Calculated properties

formula  symmetry  system  method  remark  result
CoF6In  R-3  neutral native indium interstitial (In(i)), supercell of 32 atoms  OFR2  -  spin polarization around the Fermi energy -98.42 %; net magnetic moment of the simulation cell (spin only) 13 μB; maximum local spin moment 2.957 μB
Ni7Pd  Fm-3m  substitutional cadmium impurity at the palladium site (CdPd), 1/4 substitution  r2SCAN meta-GGA  doubtful: the average over energy may be far from the value at the Fermi level itself, and can even change the other way  spin polarization around the Fermi energy -75.68 %
Heusler Co2GaMn  -  substitutional palladium impurity at the cobalt site (PdCo), 1/16 substitution  DFT (PBEsol)  -  spin polarization around the Fermi energy 57.37 %; net magnetic moment of the simulation cell (spin only) 33.55 μB; maximum local spin moment 2.756 μB
Ni2PdZn3  -  thin film exposing the (110) face, thickness of about 8 Å, with substitution of the outermost Ni by Mn  HSE06 hybrid DFT  -  spin polarization around the Fermi energy -11.19 %; maximum local spin moment 4.184 μB
Ag3Co2CuSn2  R-3m  -  BEEF-vdW  doubtful  spin polarization around the Fermi energy -23.56 %; maximum local spin moment 0.366 μB
MnNiSn  F-43m  (110)-oriented surface, film thickness 8.2 Å  DFT-LDA  doubtful  spin polarization around the Fermi energy 0.90 %
GdO4Sr2  Pbam  -  OFR2  doubtful: differences from other cells or methods may come from unequal k-meshes, smearings or other settings  spin polarization around the Fermi energy 94.87 %
MnCoPtAl  F-43m  (110) surface, 6.3 Å film  LDA (VWN)  doubtful  spin polarization around the Fermi energy -14.92 %
Fe3Mn2Ni5  P2/m  -  DFT (PBEsol)  -  spin polarization around the Fermi energy 12.83 %; maximum local spin moment 2.529 μB
KNa2NiO2  I4/mmm  Fe substituting for Ni, 1 in 5  DFT (PBEsol)  -  spin polarization around the Fermi energy -97.62 %; net magnetic moment of the simulation cell (spin only) 7 μB; maximum local spin moment 2.493 μB
MgSSc3  Pm-3m  substitutional iron impurity at the magnesium site (FeMg), 1/8 substitution  DFT (PBEsol)  -  spin polarization around the Fermi energy -3.15 %; net magnetic moment of the simulation cell (spin only) 1.307 μB; maximum local spin moment 2.179 μB
FeNiO4Sn  Imma  substitutional copper impurity at the iron site (CuFe), 1/4 substitution  optPBE-vdW  -  spin polarization around the Fermi energy -60.91 %; net magnetic moment of the simulation cell (spin only) 5.021 μB; maximum local spin moment 3.521 μB
β-Ti3Au  Pm-3n  Cr substituting for Ti, 1 in 24  r2SCAN meta-GGA  -  spin polarization around the Fermi energy -1.00 %; maximum local spin moment 2.930 μB
Mg14MnBi  P-6m2  neutral Mn interstitial, 32-atom cell  DFT (PBEsol)  doubtful: this method may have relaxed the cell to another structure than the given one  spin polarization around the Fermi energy -12.46 %; net magnetic moment of the simulation cell (spin only) 5.821 μB
L21 AlCo2Ta  -  -  rMS-RPBEl  doubtful  spin polarization around the Fermi energy 97.95 %
Co4Ga3Zn  P4/mmm  neutral cobalt vacancy (VCo) (next to 8 Ga), supercell of 32 atoms  r2SCAN meta-GGA  doubtful  spin polarization around the Fermi energy -0.86 %; net magnetic moment of the simulation cell (spin only) 0.409 μB; maximum local spin moment 1.070 μB